Calculated properties

Calculations on the reaction Al(CH3)3I* → Al(CH3)3* + I* on Al/Cu-terminated η2-CuAl(001) (axes b < c < a) with harmonic transition-state theory on r²SCAN+rVV10//rev-vdW-DF2 (remark: the same calculation in rev-vdW-DF2 missed its lab check on barriers; only an estimate, as no saddle converged) yield a log10 of the forward rate constant in s⁻¹ (200 °C) of 8.6, a log10 of the forward rate constant in s⁻¹ (300 °C) of 9.5, a log10 of the forward rate constant in s⁻¹ (400 °C) of 10.1 and a log10 of the backward rate constant in s⁻¹ (300 °C, per site at unit coverages) of 5.3.

Calculations on Ru(cyclo[C(CHCH₃)CHCHCHCHCH])(chd)* → Ru(chd)* + cyclo[C(CHCH₃)CHCHCHCHCH]* on Ru(0001) (chd: 1,3-cyclohexadiene) with harmonic transition-state theory on r²SCAN+rVV10//rev-vdW-DF2 (remark: the same calculation in rev-vdW-DF2 missed its lab check on barriers; an adsorbate's ring lies on the surface, and has nearly left its metal; the barrier may be too low, as DFT didn't follow the whole path) yield a log10 of the forward rate constant in s⁻¹ (200 °C) of 8.5, a log10 of the forward rate constant in s⁻¹ (300 °C) of 9.2 and a log10 of the forward rate constant in s⁻¹ (400 °C) of 9.7.

Calculations on the surface reaction CHCCCHCCHO(ads) + O(ads) → CHCCCHCCO(ads) + OH(ads) on Ir(100) with harmonic transition-state theory on r²SCAN+rVV10//rev-vdW-DF2 (remark: the same calculation in rev-vdW-DF2 missed its lab check on barriers; close to its periodic image, so may depend on the cell's size) yield a log10 of the forward rate constant in s⁻¹ (200 °C, per site at unit coverages) of -4.4, a log10 of the forward rate constant in s⁻¹ (300 °C, per site at unit coverages) of -1.1, a log10 of the forward rate constant in s⁻¹ (400 °C, per site at unit coverages) of 1.1 and a log10 of the backward rate constant in s⁻¹ (300 °C, per site at unit coverages) of -2.1.

Calculations on the reaction Pt(CH3)2(CO)2* → Pt(CH3)(CO)2* + CH3* on Si-terminated PtSi(011) (axes b < a < c) precovered with 5.7 I per nm² (slab area 1.58 × 10⁻¹⁴ cm² per cell) with harmonic transition-state theory on optB88-vdW//rev-vdW-DF2 (remark: the same calculation in rev-vdW-DF2 missed its lab check on clean surfaces' barriers; the surface itself rearranges; the layer rearranges into a higher form than its reference, and a lower one may exist; may be too fast, as any rise to the separated fragments isn't counted) yield a log10 of the forward rate constant in s⁻¹ (200 °C) of -7.5, a log10 of the forward rate constant in s⁻¹ (300 °C) of -4.2, a log10 of the forward rate constant in s⁻¹ (400 °C) of -1.8 and a log10 of the reaction probability per collision from the gas (300 °C, if the layer doesn't block it) of -16.5.

Calculations on adsorbed CH₂CCN → adsorbed CH₂CC + adsorbed N on θ-CuAl₂(101) with Al/Cu termination with harmonic transition-state theory on rev-vdW-DF2 (remark: this method missed its lab check on barriers) yield a log10 of the forward rate constant in s⁻¹ (200 °C) of 4.7, a log10 of the forward rate constant in s⁻¹ (300 °C) of 6.1 and a log10 of the forward rate constant in s⁻¹ (400 °C) of 7.0.

With harmonic transition-state theory on rev-vdW-DF2, we obtain for the surface reaction AlI₃* + NiCl₂* ⟶ AlClI₃* + NiCl* on the Al-terminated Ni₂Al₃(101̄1) slab (remark: this method missed its lab check on barriers; further bonds break past the saddle) a log10 of the forward rate constant in s⁻¹ (200 °C, per site at unit coverages) of 1.2, a log10 of the forward rate constant in s⁻¹ (300 °C, per site at unit coverages) of 3.2 and a log10 of the forward rate constant in s⁻¹ (400 °C, per site at unit coverages) of 4.6.

Calculations on the reaction Hf(N(CH3)2)3(Cp)* → Hf(N(CH3)2)2(Cp)* + N(CH3)2* on Hf/N-terminated HfN(100) with harmonic transition-state theory on RPBE//rev-vdW-DF2 (remark: only an estimate, as no saddle converged; the reactant is unbound in this method, so this means little) yield a log10 of the forward rate constant in s⁻¹ (200 °C) of 12.1, a log10 of the forward rate constant in s⁻¹ (300 °C) of 12.1 and a log10 of the forward rate constant in s⁻¹ (400 °C) of 12.1.

Calculations on the reaction SiICH3* → CH3* + SiI* on Si-terminated C49-TiSi2(021) (axes a < c < b) with harmonic transition-state theory on rev-vdW-DF2 (remark: this method missed its lab check on barriers) yield a log10 of the forward rate constant in s⁻¹ (200 °C) of -0.1, a log10 of the forward rate constant in s⁻¹ (300 °C) of 2.2, a log10 of the forward rate constant in s⁻¹ (400 °C) of 3.8 and a log10 of the backward rate constant in s⁻¹ (300 °C, per site at unit coverages) of -1.8.

Calculations on HCHO* dissociation to HCO* and H* on the Mo(110) surface at a Cp precoverage of 2.3 nm⁻² (slab area 1.75 × 10⁻¹⁴ cm² per cell) with harmonic transition-state theory on RPBE//rev-vdW-DF2 yield a log10 of the forward rate constant in s⁻¹ (200 °C) of 9.9, a log10 of the forward rate constant in s⁻¹ (300 °C) of 10.5, a log10 of the forward rate constant in s⁻¹ (400 °C) of 10.9 and a log10 of the backward rate constant in s⁻¹ (300 °C, per site at unit coverages) of 6.9.

With harmonic transition-state theory on rev-vdW-DF2, we obtain for fluorine transfer to the surface (MoF₆* → MoF₅* + F*) on tetragonal MoSi₂(112) with Si termination and an initial F adatom density of 7.3 nm⁻² (slab area 1.24 × 10⁻¹⁴ cm² per cell) (remark: this method missed its lab check on clean surfaces' barriers; the surface itself rearranges; the layer rearranges into a higher form than its reference, and a lower one may exist; may include a further rebuilding of the surface; the saddle is mainly another motion than the bond's breaking; may be too fast, as any rise to the separated fragments isn't counted) a log10 of the forward rate constant in s⁻¹ (200 °C) of 8.2, a log10 of the forward rate constant in s⁻¹ (300 °C) of 8.9 and a log10 of the forward rate constant in s⁻¹ (400 °C) of 9.5.

Calculations on the reaction cyclo[CH(Si)CHCHCHCH]* → (Cp)* + Si* on Ni/Si-terminated NiSi(010) (axes b < a < c) with harmonic transition-state theory on optB88-vdW//rev-vdW-DF2 (remark: the same calculation in rev-vdW-DF2 missed its lab check on barriers) yield a log10 of the forward rate constant in s⁻¹ (200 °C) of 9.0, a log10 of the forward rate constant in s⁻¹ (300 °C) of 9.9, a log10 of the forward rate constant in s⁻¹ (400 °C) of 10.4 and a log10 of the backward rate constant in s⁻¹ (300 °C, per site at unit coverages) of 7.3.

With harmonic transition-state theory on rev-vdW-DF2, we obtain for the reaction Rh(Me-amd)(CO)2* + H* → Rh(CO)2* + HMe-amd* on Rh(111) precovered with 10.2 H per nm² (1.57 nm² cell, HMe-amd: N,N'-dimethylacetamidine, Me-amd: N,N'-dimethylacetamidinate) (remark: this method missed its lab check on clean surfaces' barriers; a ligand is bound by another atom than usual; the barrier may be far too high, as the path may not begin at the reactant's lowest pose; DFT didn't follow the whole path; may be too fast, as any rise to the separated fragments isn't counted) a log10 of the forward rate constant in s⁻¹ (200 °C, per site at unit coverages) of 2.5, a log10 of the forward rate constant in s⁻¹ (300 °C, per site at unit coverages) of 4.5 and a log10 of the forward rate constant in s⁻¹ (400 °C, per site at unit coverages) of 5.9.

With harmonic transition-state theory on r²SCAN+rVV10//rev-vdW-DF2, we obtain for Si₃H₈* → SiH₃SiHSiH₃* + H* on the Si-terminated CoSi₂(111) surface with 3.6 CO/nm² preadsorbed (slab area 1.12 × 10⁻¹⁴ cm² per cell) (remark: the same calculation in rev-vdW-DF2 missed its lab check on clean surfaces' barriers) a log10 of the forward rate constant in s⁻¹ (200 °C) of 7.6, a log10 of the forward rate constant in s⁻¹ (300 °C) of 8.4 and a log10 of the forward rate constant in s⁻¹ (400 °C) of 8.9.

With harmonic transition-state theory on rev-vdW-DF2, we obtain for Zr(CH₃)I₃(ads) → ZrI₃(ads) + CH₃(ads) on Al-terminated ZrAl3-type ZrAl₃(110) (remark: this method missed its lab check on barriers) a log10 of the forward rate constant in s⁻¹ (200 °C) of 6.8, a log10 of the forward rate constant in s⁻¹ (300 °C) of 8.0, a log10 of the forward rate constant in s⁻¹ (400 °C) of 8.8 and a log10 of the backward rate constant in s⁻¹ (300 °C, per site at unit coverages) of 9.1.

Calculations on the dissociation of adsorbed RuH(PF₃) into adsorbed Ru(PF₃) and H on the Al/Ru-terminated RuAl(110) surface with harmonic transition-state theory on r²SCAN+rVV10//rev-vdW-DF2 (remark: the same calculation in rev-vdW-DF2 missed its lab check on barriers; a ligand is bound by another atom than usual; the barrier may be far too high, as the path may not begin at the reactant's lowest pose; the slab's lower magnetic state isn't used) yield a log10 of the forward rate constant in s⁻¹ (200 °C) of 6.9, a log10 of the forward rate constant in s⁻¹ (300 °C) of 8.1 and a log10 of the forward rate constant in s⁻¹ (400 °C) of 9.0.

Calculations on H loss from SiHI₂* to give SiI₂* and H* on the Si-terminated (110) facet of Mo₃Si already carrying 14.8 N adatoms per nm² (slab area 1.35 × 10⁻¹⁴ cm² per cell) with harmonic transition-state theory on optB88-vdW//rev-vdW-DF2 (remark: the same calculation in rev-vdW-DF2 missed its lab check on clean surfaces' barriers; the surface itself rearranges; the layer rearranges into a lower form than its reference; the layer has a lower arrangement that the search missed; counts from the reactant's rearranged layer; the top may be too high, as its layer is in a higher form than the reactant's; may include a further rebuilding of the surface) yield a log10 of the forward rate constant in s⁻¹ (200 °C) of 6.8, a log10 of the forward rate constant in s⁻¹ (300 °C) of 7.9 and a log10 of the forward rate constant in s⁻¹ (400 °C) of 8.8.

Calculations on the surface reaction WOF₄* → WOF₃* + F* on silicon-terminated tetragonal WSi₂(112) precovered with 3.2 N(CH₃)₂/nm² (slab area 1.24 × 10⁻¹⁴ cm² per cell) with harmonic transition-state theory on rev-vdW-DF2 (remark: this method missed its lab check on clean surfaces' barriers; DFT didn't follow the whole path; may be too fast, as any rise to the separated fragments isn't counted) yield a log10 of the forward rate constant in s⁻¹ (200 °C) of 6.2, a log10 of the forward rate constant in s⁻¹ (300 °C) of 7.2 and a log10 of the forward rate constant in s⁻¹ (400 °C) of 7.9.

Calculations on the reaction SiHCl3* → SiHCl2* + Cl* on Si-terminated NbSi2(10-12) precovered with 9.1 Cl per nm² (1.53 nm² cell) with harmonic transition-state theory on r²SCAN+rVV10//rev-vdW-DF2 (remark: the same calculation in rev-vdW-DF2 missed its lab check on clean surfaces' barriers; the surface itself rearranges; the layer rearranges into a lower form than its reference; an adsorbed state may be short-lived; the layer has a lower arrangement that the search missed; counts from the reactant's rearranged layer; the top may be too high, as its layer is in a higher form than the reactant's; the search may have missed a lower arrangement of the layer; may include a further rebuilding of the surface) yield a log10 of the forward rate constant in s⁻¹ (200 °C) of -12.2, a log10 of the forward rate constant in s⁻¹ (300 °C) of -8.1 and a log10 of the forward rate constant in s⁻¹ (400 °C) of -5.2.

Calculations on the reaction Hf(CH3O)(MeCp)(CH3)* → Hf(CH3O)(MeCp)* + CH3* on Si-terminated HfSi(210) (axes b < c < a) with harmonic transition-state theory on rev-vdW-DF2 (remark: this method missed its lab check on barriers) yield a log10 of the forward rate constant in s⁻¹ (200 °C) of 3.5, a log10 of the forward rate constant in s⁻¹ (300 °C) of 5.1, a log10 of the forward rate constant in s⁻¹ (400 °C) of 6.3 and a log10 of the backward rate constant in s⁻¹ (300 °C, per site at unit coverages) of 9.7.

Calculations on the reaction H2* → 2 H* on Al-terminated γ-TiAl(110) precovered with 8.8 H per nm² (slab area 1.37 × 10⁻¹⁴ cm² per cell) with harmonic transition-state theory on rev-vdW-DF2 (remark: this method missed its lab check on clean surfaces' barriers) yield a log10 of the forward rate constant in s⁻¹ (200 °C) of 1.9, a log10 of the forward rate constant in s⁻¹ (300 °C) of 3.2, a log10 of the forward rate constant in s⁻¹ (400 °C) of 4.2, a log10 of the backward rate constant in s⁻¹ (300 °C, per site at unit coverages) of 3.6 and a log10 of the reaction probability per collision from the gas (300 °C, if the layer doesn't block it) of -8.6.

Calculations on reaction of adsorbed Pt(acac) with adsorbed O to give adsorbed Pt and adsorbed CH₃C(O)₂CHC(CH₃)O on Pt(111) (acac: acetylacetonate) with harmonic transition-state theory on rev-vdW-DF2 (remark: this method missed its lab check on barriers; the path may rise further; the barrier may be too low, as DFT didn't follow the whole path; only an estimate, as no saddle converged) yield a log10 of the forward rate constant in s⁻¹ (200 °C, per site at unit coverages) of -6.6, a log10 of the forward rate constant in s⁻¹ (300 °C, per site at unit coverages) of -3.4, a log10 of the forward rate constant in s⁻¹ (400 °C, per site at unit coverages) of -1.3 and a log10 of the backward rate constant in s⁻¹ (300 °C, per site at unit coverages) of 5.3.

Calculations on the reaction Ti(N(CH3)2)2Cl2* → Ti(N(CH3)2)2Cl* + Cl* on Al-terminated Al3Ti(110) precovered with 7.1 CH3 per nm² (slab area 1.4 × 10⁻¹⁴ cm² per cell) with harmonic transition-state theory on rev-vdW-DF2 (remark: this method missed its lab check on clean surfaces' barriers; an adsorbed state may be short-lived; the layer has a lower arrangement that the search missed; the layer rearranges into a higher form than its reference, and a lower one may exist; the search may have missed a lower arrangement of the layer; the layer is metastable; only an estimate, as no saddle converged; may be too fast, as any rise to the separated fragments isn't counted) yield a log10 of the forward rate constant in s⁻¹ (200 °C) of 4.0, a log10 of the forward rate constant in s⁻¹ (300 °C) of 5.4 and a log10 of the forward rate constant in s⁻¹ (400 °C) of 6.3.

Calculations on TaNI₃* → TaNI₂* + I* on the N-terminated ε-TaN(101̄1) surface with harmonic transition-state theory on rev-vdW-DF2 (remark: this method missed its lab check on barriers; the saddle has no imaginary mode on a rigid slab) yield a log10 of the forward rate constant in s⁻¹ (200 °C) of 12.2, a log10 of the forward rate constant in s⁻¹ (300 °C) of 12.2, a log10 of the forward rate constant in s⁻¹ (400 °C) of 12.2 and a log10 of the backward rate constant in s⁻¹ (300 °C, per site at unit coverages) of 7.0.

With harmonic transition-state theory on RPBE//rev-vdW-DF2, we obtain for the reaction SiH3Cl* → SiH2Cl* + H* on Si-terminated IrSi(011) (axes b < a < c) precovered with 2.5 CH2CHCH2 per nm² (1.57 nm² cell) (remark: the layer rearranges into a higher form than its reference, and a lower one may exist; DFT didn't follow the whole path; the reactant is unbound in this method, so this means little) a log10 of the forward rate constant in s⁻¹ (200 °C) of 0.9, a log10 of the forward rate constant in s⁻¹ (300 °C) of 2.7 and a log10 of the forward rate constant in s⁻¹ (400 °C) of 4.0.